| formula | symmetry | functional | calculated band gap [eV] | measured |
|---|---|---|---|---|
| Zn5CdO6 | P3m1, no. 156 | HSEsol | 1.61 | - |
| cadmoselite (CdSe) | - | HSE06@PBE | 1.53 | band gap = 1.74 eV (hexagonal) |